First-principles data

| Compound | Case | Functional | Remark | Result |
|---|---|---|---|---|
| non-crystalline In–Ga–Zn oxide with [In]:[Ga]:[Zn] = 4:2:3 | O atom (bonded to 1 In and 3 Zn; 3.72 Å from the defect) at interstitial H (charge -1; as H on metal; nearest metals In at 1.8 Å, Zn at 2.3 Å, In at 2.8 Å, Zn at 3.0 Å and Zn at 3.1 Å) | DFT (r2SCAN) | not checked against measurements; a learned potential made the glass; usually not the lowest form at this charge; without the cell's charged background, about 0.2 eV higher per unit of positive charge; with the core hole its sign may differ | initial-state contribution to the O 1s binding energy shift from the average over O atoms in the defect-free film 0.19 eV; initial-state O 1s core-level binding energy shift relative to the same atom in the defect-free structure 0.03 eV |
| InGaZnO4 (amorphous) | O atom (bonded to 2 In and 1 Ga; 3.59 Å from the defect) at interstitial H (charge +1; as a hydroxyl; nearest metals In at 2.5 Å, In at 2.7 Å, Ga at 2.7 Å, Ga at 2.9 Å and In at 3.1 Å) | DFT (r2SCAN) | not checked against measurements; a learned potential made the glass; without the cell's charged background, about 0.2 eV higher per unit of positive charge; with the core hole its sign may differ | initial-state contribution to the O 1s binding energy shift from the average over O atoms in the defect-free film -0.11 eV; initial-state O 1s core-level binding energy shift relative to the same atom in the defect-free structure 0.04 eV |
| non-crystalline In–Ga–Zn oxide with [In]:[Ga]:[Zn] = 4:1:1 | O atom (neighbours In at 2.08 Å (which has 5 O), In at 2.10 Å (5 O), In at 2.13 Å (6 O); 2.52 Å from the defect) at an O vacancy holding one H (charge +1; as H on metal; the missing O was bonded to 3 In and 1 Zn; nearest metals In at 2.0 Å, In at 2.2 Å, Zn at 2.3 Å, In at 2.4 Å and Zn at 3.2 Å) | DFT (r2SCAN) | not checked against measurements; a learned potential made the glass; without the cell's charged background, about 0.2 eV higher per unit of positive charge; with the core hole its sign may differ | initial-state contribution to the O 1s binding energy shift from the average over O atoms in the defect-free film 0.46 eV; initial-state O 1s core-level binding energy shift relative to the same atom in the defect-free structure 0.35 eV |
| amorphous In-Ga-Zn oxide (In:Ga:Zn = 3:1:1) | O atom (bonded to 2 In, 1 Ga and 1 Zn; 3.20 Å from the defect) at an O vacancy (charge +2; the missing O was bonded to 2 In and 2 Zn; nearest metals Zn at 2.2 Å, Zn at 2.7 Å, In at 2.9 Å, Ga at 3.1 Å and Ga at 3.1 Å) | DFT (r2SCAN) | not checked against measurements; a learned potential made the glass; without the cell's charged background, about 0.2 eV higher per unit of positive charge; with the core hole its sign may differ | initial-state contribution to the O 1s binding energy shift from the average over O atoms in the defect-free film 0.43 eV; initial-state O 1s core-level binding energy shift relative to the same atom in the defect-free structure 0.22 eV |
| amorphous In-Ga-Zn oxide (In:Ga:Zn = 2:3:1) | O atom (bonded to 2 In and 1 Ga; to 3 In and 1 Ga without the defect; 2.13 Å from the defect) at an O vacancy (charge 0; the missing O was bonded to 1 In and 2 Ga; nearest metals In at 1.4 Å, Ga at 2.0 Å, Ga at 2.5 Å, Zn at 3.5 Å and Ga at 3.5 Å) | DFT (r2SCAN) | not checked against measurements; a learned potential made the glass; with the core hole its sign may differ | initial-state contribution to the O 1s binding energy shift from the average over O atoms in the defect-free film -0.06 eV; initial-state O 1s core-level binding energy shift relative to the same atom in the defect-free structure -0.12 eV |
| non-crystalline In–Ga–Zn oxide with [In]:[Ga]:[Zn] = 1:1:2 | O atom (bonded to 1 In and 3 Zn; 2.99 Å from the defect) at an O vacancy (charge +2; the missing O was bonded to 1 In and 3 Zn; nearest metals Zn at 2.0 Å, Zn at 2.0 Å, Zn at 2.3 Å, In at 2.4 Å and In at 3.3 Å) | DFT (r2SCAN) | not checked against measurements; a learned potential made the glass; includes a lasting rearrangement of the glass; without the cell's charged background, about 0.2 eV higher per unit of positive charge; with the core hole its sign may differ | initial-state contribution to the O 1s binding energy shift from the average over O atoms in the defect-free film 0.40 eV; initial-state O 1s core-level binding energy shift relative to the same atom in the defect-free structure 0.48 eV |
| amorphous In-Zn oxide (In:Zn = 5:1) | O atom (bonded to 3 In; 1.67 Å from the defect) at interstitial H (charge -1; as a hydroxyl; nearest metals In at 2.4 Å, In at 2.6 Å, In at 2.6 Å, In at 2.9 Å and In at 3.0 Å) | DFT (r2SCAN) | not checked against measurements; a learned potential made the glass; it may ionize in a larger cell; metals trap two of the electrons, and in HSE06 such forms are almost never as stable as charge +1; includes a lasting rearrangement of the glass; without the cell's charged background, about 0.2 eV higher per unit of positive charge; with the core hole its sign may differ | initial-state contribution to the O 1s binding energy shift from the average over O atoms in the defect-free film -0.37 eV; initial-state O 1s core-level binding energy shift relative to the same atom in the defect-free structure 0.07 eV |
| amorphous In-Ga oxide (In:Ga = 3:1) | O atom (bonded to 4 In; 2.69 Å from the defect) at interstitial H (charge +1; as a hydroxyl; nearest metals In at 2.5 Å, In at 2.7 Å, In at 2.7 Å, In at 2.9 Å and In at 3.2 Å) | DFT (r2SCAN) | not checked against measurements; a learned potential made the glass; without the cell's charged background, about 0.2 eV higher per unit of positive charge; with the core hole its sign may differ | initial-state contribution to the O 1s binding energy shift from the average over O atoms in the defect-free film -0.02 eV; initial-state O 1s core-level binding energy shift relative to the same atom in the defect-free structure 0.05 eV |
| non-crystalline In–Ga–Zn oxide with [In]:[Ga]:[Zn] = 1:2:1 | O atom (bonded to 2 In and 1 Ga; 3.64 Å from the defect) at interstitial H (charge -1; as a hydroxyl; nearest metals Ga at 2.4 Å, In at 2.5 Å, Ga at 3.0 Å, In at 3.3 Å and Ga at 3.3 Å) | DFT (r2SCAN) | not checked against measurements; a learned potential made the glass; metals trap two of the electrons, and in HSE06 such forms are almost never as stable as charge +1; includes a lasting rearrangement of the glass; without the cell's charged background, about 0.2 eV higher per unit of positive charge; with the core hole its sign may differ | initial-state contribution to the O 1s binding energy shift from the average over O atoms in the defect-free film 0.45 eV; initial-state O 1s core-level binding energy shift relative to the same atom in the defect-free structure -0.03 eV |
| non-crystalline In–Ga–Zn oxide with [In]:[Ga]:[Zn] = 1:3:2 | O atom (bonded to 2 Ga and 1 Zn; to 2 Ga and 2 Zn without the defect; 2.54 Å from the defect) at interstitial H (charge -1; as H on metal; nearest metals Ga at 1.6 Å, Ga at 2.4 Å, Zn at 2.4 Å, Ga at 2.8 Å and Zn at 2.9 Å) | DFT (r2SCAN) | not checked against measurements; a learned potential made the glass; usually not the lowest form at this charge; includes a lasting rearrangement of the glass; without the cell's charged background, about 0.2 eV higher per unit of positive charge; with the core hole its sign may differ | initial-state contribution to the O 1s binding energy shift from the average over O atoms in the defect-free film -0.18 eV; initial-state O 1s core-level binding energy shift relative to the same atom in the defect-free structure -0.24 eV |
| non-crystalline In–Ga–Zn oxide with [In]:[Ga]:[Zn] = 5:1:3 | O atom (bonded to 4 In; 3.64 Å from the defect) at interstitial H (charge -1; as a hydroxyl; nearest metals Ga at 2.4 Å, Ga at 2.5 Å, In at 2.6 Å, Zn at 3.0 Å and In at 3.1 Å) | DFT (r2SCAN) | not checked against measurements; a learned potential made the glass; it may ionize in a larger cell; metals trap two of the electrons, and in HSE06 such forms are almost never as stable as charge +1; includes a lasting rearrangement of the glass; without the cell's charged background, about 0.2 eV higher per unit of positive charge; with the core hole its sign may differ | initial-state contribution to the O 1s binding energy shift from the average over O atoms in the defect-free film 0.34 eV; initial-state O 1s core-level binding energy shift relative to the same atom in the defect-free structure 0.10 eV |
| amorphous In-Ga mixed oxide with a molar In-to-Ga ratio of 1:1 | O atom (bonded to 2 In and 2 Ga; 3.31 Å from the defect) at an O vacancy holding two H (charge 0; as two H on metals; the missing O was bonded to 1 In and 2 Ga; nearest metals Ga at 1.9 Å, Ga at 2.0 Å, In at 2.2 Å, In at 3.2 Å and Ga at 3.2 Å) | DFT (r2SCAN) | not checked against measurements; a learned potential made the glass; with the core hole its sign may differ | initial-state contribution to the O 1s binding energy shift from the average over O atoms in the defect-free film 0.61 eV; initial-state O 1s core-level binding energy shift relative to the same atom in the defect-free structure -0.06 eV |
| amorphous In-Ga-Zn oxide (In:Ga:Zn = 2:1:2) | O atom (bonded to 2 Ga and 1 Zn; 2.41 Å from the defect) at interstitial H (charge -1; as H on metal; nearest metals Zn at 1.6 Å, Zn at 1.7 Å, Ga at 2.8 Å, Zn at 3.3 Å and Ga at 3.3 Å) | DFT (r2SCAN) | not checked against measurements; a learned potential made the glass; usually not the lowest form at this charge; without the cell's charged background, about 0.2 eV higher per unit of positive charge; with the core hole its sign may differ | initial-state contribution to the O 1s binding energy shift from the average over O atoms in the defect-free film -0.46 eV; initial-state O 1s core-level binding energy shift relative to the same atom in the defect-free structure -0.15 eV |
| amorphous In-Zn oxide (In:Zn = 1:2) | O atom (bonded to 2 In and 2 Zn; 3.27 Å from the defect) at interstitial H (charge +1; as a hydroxyl; nearest metals Zn at 2.3 Å, In at 2.6 Å, In at 2.8 Å, In at 2.9 Å and Zn at 3.2 Å) | DFT (r2SCAN) | not checked against measurements; a learned potential made the glass; without the cell's charged background, about 0.2 eV higher per unit of positive charge; with the core hole its sign may differ | initial-state contribution to the O 1s binding energy shift from the average over O atoms in the defect-free film 0.13 eV; initial-state O 1s core-level binding energy shift relative to the same atom in the defect-free structure 0.00 eV |
| amorphous In-Ga oxide (In:Ga = 1:5) | O atom (bonded to 1 In and 2 Ga; 2.53 Å from the defect) at an O vacancy (charge 0; the missing O was bonded to 3 Ga; nearest metals Ga at 1.4 Å, Ga at 1.5 Å, Ga at 2.3 Å, Ga at 2.7 Å and Ga at 3.4 Å) | DFT (r2SCAN) | not checked against measurements; a learned potential made the glass; includes a lasting rearrangement of the glass; with the core hole its sign may differ | initial-state contribution to the O 1s binding energy shift from the average over O atoms in the defect-free film -0.57 eV; initial-state O 1s core-level binding energy shift relative to the same atom in the defect-free structure 0.29 eV |
| amorphous In-Zn oxide (In:Zn = 2:1) | O atom (bonded to 3 In and 1 Zn; 3.59 Å from the defect) at an O vacancy holding one H (charge +1; as H on metal; the missing O was bonded to 3 In and 1 Zn; nearest metals Zn at 2.2 Å, In at 2.2 Å, In at 2.3 Å, In at 2.3 Å and Zn at 3.4 Å) | DFT (r2SCAN) | not checked against measurements; a learned potential made the glass; without the cell's charged background, about 0.2 eV higher per unit of positive charge; with the core hole its sign may differ | initial-state contribution to the O 1s binding energy shift from the average over O atoms in the defect-free film 0.22 eV; initial-state O 1s core-level binding energy shift relative to the same atom in the defect-free structure 0.14 eV |
| In2O3 (amorphous) | O atom (bonded to 4 In; 3.09 Å from the defect) at an O vacancy (charge +2; the missing O was bonded to 4 In; nearest metals In at 2.2 Å, In at 2.4 Å, In at 2.4 Å, In at 2.7 Å and In at 4.0 Å) | DFT (r2SCAN) | not checked against measurements; a learned potential made the glass; without the cell's charged background, about 0.2 eV higher per unit of positive charge; with the core hole its sign may differ | initial-state contribution to the O 1s binding energy shift from the average over O atoms in the defect-free film 0.59 eV; initial-state O 1s core-level binding energy shift relative to the same atom in the defect-free structure 0.27 eV |
| SiO2 on Si(001) under 1.5% biaxial tension | model's only O atom bonded to one H and one Si in the amorphous SiO2 in a stack | PBEsol on HSE06 geometries | atoms' shifts narrowly missed their lab check; one small model of the interface | initial-state O 1s core-level shift relative to the mean line inside amorphous SiO2 -0.66 eV |
| amorphous In-Zn mixed oxide with a molar In-to-Zn ratio of 1:5 | O atom (bonded to 3 Zn; to 4 Zn without the defect; 2.60 Å from the defect) at interstitial H (charge +1; as a hydroxyl; nearest metals Zn at 2.3 Å, Zn at 2.4 Å, Zn at 2.4 Å, Zn at 2.5 Å and Zn at 2.9 Å) | DFT (r2SCAN) | not checked against measurements; a learned potential made the glass; includes a lasting rearrangement of the glass; without the cell's charged background, about 0.2 eV higher per unit of positive charge; with the core hole its sign may differ | initial-state contribution to the O 1s binding energy shift from the average over O atoms in the defect-free film -0.51 eV; initial-state O 1s core-level binding energy shift relative to the same atom in the defect-free structure -0.62 eV |
| Ga2O3 (amorphous) | O atom (bonded to 4 Ga; 3.86 Å from the defect) at interstitial H (charge +1; as a hydroxyl; nearest metals Ga at 2.3 Å, Ga at 2.3 Å, Ga at 2.8 Å, Ga at 2.8 Å and Ga at 3.2 Å) | DFT (r2SCAN) | not checked against measurements; a learned potential made the glass; without the cell's charged background, about 0.2 eV higher per unit of positive charge; with the core hole its sign may differ | initial-state contribution to the O 1s binding energy shift from the average over O atoms in the defect-free film 0.24 eV; initial-state O 1s core-level binding energy shift relative to the same atom in the defect-free structure 0.19 eV |
| amorphous In-Ga oxide (In:Ga = 2:1) | O atom (bonded to 4 In; 3.55 Å from the defect) at interstitial H (charge +1; as a hydroxyl; nearest metals In at 2.6 Å, In at 2.6 Å, In at 2.9 Å, In at 3.2 Å and Ga at 3.4 Å) | DFT (r2SCAN) | not checked against measurements; a learned potential made the glass; without the cell's charged background, about 0.2 eV higher per unit of positive charge; with the core hole its sign may differ | initial-state contribution to the O 1s binding energy shift from the average over O atoms in the defect-free film -0.27 eV; initial-state O 1s core-level binding energy shift relative to the same atom in the defect-free structure -0.01 eV |
| amorphous Ga-Zn mixed oxide with a molar Ga-to-Zn ratio of 1:2 | O atom (bonded to 1 Ga and 3 Zn; 3.27 Å from the defect) at interstitial H (charge +1; as a hydroxyl; nearest metals Zn at 2.5 Å, Zn at 2.5 Å, Zn at 2.5 Å, Zn at 2.9 Å and Ga at 2.9 Å) | DFT (r2SCAN) | not checked against measurements; a learned potential made the glass; without the cell's charged background, about 0.2 eV higher per unit of positive charge; with the core hole its sign may differ | initial-state contribution to the O 1s binding energy shift from the average over O atoms in the defect-free film 0.65 eV; initial-state O 1s core-level binding energy shift relative to the same atom in the defect-free structure 0.19 eV |
| amorphous In-Ga mixed oxide with a molar In-to-Ga ratio of 1:2 | O atom (bonded to 1 In and 2 Ga; 3.11 Å from the defect) at an O vacancy holding one H (charge +1; as H on metal; the missing O was bonded to 1 In and 2 Ga; nearest metals Ga at 1.9 Å, Ga at 2.0 Å, In at 2.3 Å, In at 3.3 Å and Ga at 3.5 Å) | DFT (r2SCAN) | not checked against measurements; a learned potential made the glass; without the cell's charged background, about 0.2 eV higher per unit of positive charge; with the core hole its sign may differ | initial-state contribution to the O 1s binding energy shift from the average over O atoms in the defect-free film 0.26 eV; initial-state O 1s core-level binding energy shift relative to the same atom in the defect-free structure 0.06 eV |
| non-crystalline In–Ga–Zn oxide with [In]:[Ga]:[Zn] = 3:1:2 | O atom (bonded to 4 In; 3.24 Å from the defect) at an O vacancy (charge +2; the missing O was bonded to 2 In, 1 Ga and 1 Zn; nearest metals In at 2.1 Å, In at 2.3 Å, Ga at 2.4 Å, Zn at 2.9 Å and Ga at 3.3 Å) | DFT (r2SCAN) | not checked against measurements; a learned potential made the glass; includes a lasting rearrangement of the glass; without the cell's charged background, about 0.2 eV higher per unit of positive charge; with the core hole its sign may differ | initial-state contribution to the O 1s binding energy shift from the average over O atoms in the defect-free film -0.03 eV; initial-state O 1s core-level binding energy shift relative to the same atom in the defect-free structure -0.13 eV |